DFT results

With vdW-DF-C09, we obtain for rhombohedral zinc chromium fluoride (ZnCrF6) (R-3) a highest spin magnetic moment among all atomic sites of 1.841 μB.